Computed values

[SCAN+rVV10] CsRbLaRuO6 (#216): average DOS within approximately ±0.2 eV of the Fermi level = 0.566 states/eV per atom
[DFT (LDA)] ordered In0.5Al0.5As (#156): formation energy per atom = -0.32 eV atom⁻¹
[DFT (r2SCAN)] Sr3Al3Si2VO14 (#150): Voigt–Reuss–Hill shear modulus = 58.16 GPa, modulus of elasticity (Hill average) = 148.9 GPa, elastic constant C11 = 174.4 GPa, elastic constant C12 = 74.09 GPa, elastic constant C13 = 76.21 GPa
[r²SCAN+rVV10] IrMo4Al5 (#123): formation energy per atom = -0.23 eV atom⁻¹
[HISS] Y9Al3SO2 (#164): computed band gap = 0.00 eV
[DFT (PBEsol)] YHfPt2 (#123): average volume per atom = 19.3 Å³/atom
[DFT (PBEsol)] Ni9AuSn2 (#123): net magnetization = 0.16 μB/atom
[PET-OMat-S (machine-learned potential)] RuPdSi4 (#166): average volume per atom = 15.7 Å³/atom
[PBEsol+SOC] KCdCrBr6 (#149), (0001)-plane biaxial strain: +1%: max. atomic spin moment m_s = 2.913 μ_B, maximum on-site orbital magnetic moment (absolute value) = 0.018 μ_B
[DFT (r2SCAN)] InAl2 (#139): average volume per atom = 19.4 Å³/atom
[DFT (PBEsol)] Ac2SeTeCl2 (P-3m1) (remark: without LO-TO splitting): highest optical phonon frequency at Γ = 255 1/cm
[DFT (r2SCAN)] MoMnAs (#129): net magnetization = 0.00 μB/atom